Computed values

| compound | space group | case | theory | remark | result |
|---|---|---|---|---|---|
| SrCa2N2 | P-3m1 | - | PET-OMat-S+D3(BJ) (machine-learned potential) | - | c44 50.92 GPa; Hill-averaged Poisson ratio 0.293; polycrystalline longitudinal sound velocity 5.616 km/s; polycrystalline shear wave velocity 3.038 km/s; Debye characteristic temperature from elastic data 383.4 K |
| Lu₂O₇Pb₂ | Fd3̄m | same cell size and shape as Lu₂Sn₂O₇ | HLE17 | - | calculated bandgap 1.89 eV |
| CHf₂N₂V | Imm2 | - | SevenNet-l3i5 (machine-learned potential) | not the ground state | arithmetic mean of the Voigt and Reuss shear moduli 115.2 GPa; VRH-averaged elastic modulus E 297.5 GPa; Hill-averaged Poisson ratio 0.291; polycrystalline longitudinal sound velocity 5.924 km/s; polycrystalline shear wave velocity 3.214 km/s; Debye characteristic temperature from elastic data 478.4 K |
| Ga3PBi2 | P3m1 | - | PBEsol | without LO-TO splitting | ω_max(Γ) 325 cm-1 |
| ordered Ge₂.₅Si₁.₅C | R3m | - | r2SCAN | - | atomic volume 17.5 A^3/atom |
| CoOTe | P4/nmm | - | OFR2 | - | atomic volume 17.3 A^3/atom |
| ordered Sr₁.₇₅Ca₀.₂₅As | R3m | same cell size and shape as Sr₇CaP₄ | r2SCAN | without LO-TO splitting | ω_max(Γ) 193 cm-1 |
| GaI₄In₂Na | P2/m | -1.5% axial strain in the [001] direction | r2SCAN | - | elastic strain energy 0.375 meV per atom; uniaxial tensile stress (negative in compression) -0.204 GPa |
| GaNb₂Ti | P4/mmm | - | r2SCAN-L | - | atomic volume 16.8 A^3/atom |
| AgAlTa | I4mm | - | PET-OMat-S (machine-learned potential) | - | B0 132 GPa |
| CuNiSn₄ | P4/mmm | shear strain of +3.6% between the [110] and [001] directions | HSE06 | doubtful | elastic strain energy 1.950 meV per atom |
| MgNbGa2 | P4/mmm | - | PBEsol | - | direction-averaged resistivity scaling figure of merit (ρ0λ) 10.53 10⁻¹⁶ Ω m²; in-plane ρλ product 11.41 10⁻¹⁶ Ω m²; ρλ along the c-axis 9.125 10⁻¹⁶ Ω m²; Hill-averaged Poisson ratio 0.281; polycrystalline longitudinal sound velocity 5.284 km/s; polycrystalline shear wave velocity 2.915 km/s |
| Hf2TiTe6 | R-3 | - | rVV10 | - | c33 40.70 GPa; c44 14.13 GPa; Hill-averaged Poisson ratio 0.243 |
| Mg2Cd2SeS3 | P1 | - | r2SCAN | - | CBM effective mass 0.21 mₑ |
| K2CdO2 | I4/mmm | - | PBEsol | - | CBM effective mass 0.69 mₑ |
| monoclinic zirconium dioxide | - | - | r2SCAN | - | average nearest-neighbor distance at the 7-coordinate Zr site 2.162 Å |
| CrNb₂Zn | P4/mmm | same cell size and shape as Nb₂MoZn | PET-OMat-S (machine-learned potential) | - | frequency of the lowest Γ-point optical mode (negative values denote imaginary frequencies) 109.8 cm-1 |
| PtSi₂ | Pnnm | - | TPSS | - | heat of formation -0.40 eV per atom |
| La2PtGa3 | Imm2 | - | PET-OMAD-S (machine-learned potential) | - | heat of formation -0.84 eV per atom |
| AsLaSSr | R3m | - | MACE-MPA-0 (machine-learned potential) | - | c44 40.93 GPa; Hill-averaged Poisson ratio 0.239; polycrystalline longitudinal sound velocity 4.547 km/s; polycrystalline shear wave velocity 2.664 km/s; Debye characteristic temperature from elastic data 286.2 K |
| ClF₂Na₃ | P3̄m1 | - | PBEsol | - | arithmetic mean of the Voigt and Reuss shear moduli 23.00 GPa; VRH-averaged elastic modulus E 57.43 GPa; c11 67.40 GPa; c12 24.54 GPa; c13 24.22 GPa |
| HfTiAu2 | P4mm | -2.25% biaxial strain in the (001) plane, other dimensions held | PBEsol | - | density of states within about 0.2 eV of the Fermi energy 0.493 states/eV per atom; average electron speed at the Fermi level 4.547 10⁵ m/s; elastic strain energy 20.21 meV per atom; ⟨σ∥⟩ (tension positive) -8.692 GPa |
| Mo₄RuW | P4/mmm | - | PBEsol | - | density of states within about 0.2 eV of the Fermi energy 0.986 states/eV per atom; arithmetic mean of the Voigt and Reuss shear moduli 112.3 GPa; VRH-averaged elastic modulus E 298.5 GPa; c11 436.8 GPa; c12 218.5 GPa; c13 222.6 GPa |
| ordered Sc₀.₅In₀.₅N | P4/nmm | - | SOGGA11 | doubtful | static dielectric constant κ 33.0 |
| AlIrZr | P6₃/mmc | - | PET-OMat-S (machine-learned potential) | without LO-TO splitting | ω_max(Γ) 305 cm-1 |
| Ga₂Se₂Te | I4₁md | -1% axial strain in the [001] direction | r2SCAN+D3(BJ) | - | calculated bandgap 2.11 eV |
| LaPt2Al2B | P4/mmm | - | r2SCAN | - | density ρ 9.329 g/cm^3; mean nearest-neighbour (NN) spacing 2.426 Å; unit-cell parameter a 4.335 Å; c-axis length 5.626 Å; average nearest-neighbor distance at the 2-coordinate Pt site 2.167 Å |
| HgCd3O4 | Pmmm | +3% uniaxial strain along [010] | r2SCAN | - | atomic volume 13.5 A^3/atom |
| Fe₃RuSi₄ | Im3̄m | - | r2SCAN | - | heat of formation -0.31 eV per atom |
| ordered Sr₀.₅Ca₁.₅Cu | P4mm | - | r2SCAN | - | heat of formation 0.02 eV per atom |
| MgYCu2 | Fm-3m | - | LDA | - | atomic volume 16.9 A^3/atom |
| AlSiP | R3m | - | LDA | doubtful: it includes the strain energy of another functional's geometry | heat of formation -0.35 eV per atom |